First-principles data

1. low-density a-InGaZnO4 model with ρ = 5.53 g·cm⁻³, Ga atom (bonded to 4 O; 2.29 Å from the defect) at an O vacancy (charge +2; the missing O was bonded to 2 In and 1 Ga; nearest metals In at 2.2 Å, Ga at 2.3 Å, In at 2.4 Å, In at 3.3 Å and Ga at 3.6 Å): HSE06 on r2SCAN geometries (remark: such values missed their lab check; a learned potential made the glass) quadrupole coupling C_Q of ⁷¹Ga 24.8 MHz
2. electron-induced heterolytic cleavage GeHI3 → GeI3⁺ + H⁻ in the gas phase: B2GP-PLYP-D3(BJ)//ωB97X-D3(BJ) (remark: not checked against measurements) thermochemical threshold energy at 0 K 9.88 eV